- La3InB (space group Pm-3m): r²SCAN mean Bader charge (La) 1.20 e, mean Bader charge (In) -1.87 e, mean Bader charge (B) -1.72 e
- ZrPt6In (space group P4/mmm): r²SCAN mean Bader charge (Zr) 1.97 e, mean Bader charge (Pt) -0.51 e, mean Bader charge (In) 1.11 e
- Ba3Bi5 (space group Fdd2): r²SCAN+rVV10 mean Bader charge (Ba) 1.26 e, mean Bader charge (Bi) -0.76 e
- tetragonal NiPtZn2 (space group P4/mmm): r²SCAN mean Bader charge (Ni) -0.03 e, mean Bader charge (Pt) -0.92 e, mean Bader charge (Zn) 0.47 e
- Sr4Pt4Si (space group P42/n): r²SCAN mean Bader charge (Sr) 1.35 e, mean Bader charge (Pt) -1.71 e, mean Bader charge (Si) 1.46 e
- tetragonal HfPt9Sc2 (space group P4/mmm): r²SCAN mean Bader charge (Sc) 1.72 e, mean Bader charge (Hf) 2.00 e, mean Bader charge (Pt) -0.60 e
- monoclinic ordered SrBr1.5Cl0.5 (space group C2/m): r²SCAN+rVV10 mean Bader charge (Sr) 1.61 e, mean Bader charge (Br) -0.80 e, mean Bader charge (Cl) -0.84 e
- monoclinic Cl4GaY (space group C2/c): r²SCAN+rVV10 mean Bader charge (Y) 2.19 e, mean Bader charge (Ga) 0.77 e, mean Bader charge (Cl) -0.74 e
- CaLaCuAl7 (space group P4mm): r²SCAN mean Bader charge (Ca) 1.37 e, mean Bader charge (La) 1.30 e, mean Bader charge (Cu) -2.27 e, mean Bader charge (Al) -0.06 e
- tetragonal CuNbPd (space group I4mm): r²SCAN mean Bader charge (Nb) 0.85 e, mean Bader charge (Pd) -0.60 e, mean Bader charge (Cu) -0.25 e
- triclinic Au4CuPd7 (space group P-1): r²SCAN mean Bader charge (Pd) 0.02 e, mean Bader charge (Cu) 0.34 e, mean Bader charge (Au) -0.12 e
- monoclinic Cu2GeHgSTe3 (space group Cm): r²SCAN+rVV10 mean Bader charge (Cu) 0.31 e, mean Bader charge (Hg) 0.24 e, mean Bader charge (Ge) 0.63 e, mean Bader charge (Te) -0.24 e, mean Bader charge (S) -0.76 e
- trigonal AmO8P2Rb3 (space group P-3m1): r²SCAN mean Bader charge (Rb) 0.88 e, mean Bader charge (Am) 2.21 e, mean Bader charge (P) 3.85 e, mean Bader charge (O) -1.57 e
- tetragonal BiTeY (space group P4/nmm): r²SCAN+rVV10 mean Bader charge (Y) 1.77 e, mean Bader charge (Bi) -0.52 e, mean Bader charge (Te) -1.26 e
- trigonal Fe2GaLi3O6 (space group P-3m1): r²SCAN+U mean Bader charge (Li) 0.90 e, mean Bader charge (Fe) 1.87 e, mean Bader charge (Ga) 1.95 e, mean Bader charge (O) -1.40 e
- LaMg6Zn2 (space group P4/mmm): r²SCAN mean Bader charge (La) 1.35 e, mean Bader charge (Mg) 0.53 e, mean Bader charge (Zn) -2.27 e